Compound & Space group & Case & Functional & Calculated band-gap energy [eV] \\
\hline
Ga4PBi2Sb & I-42m, no. 121 & under uniaxial strain of +4.5% in the [001] direction, other dimensions fixed & DFT (PBE) & 0.00 \\
AlGa2BN4 & Pm, no. 6 & - & LAK & 3.67 \\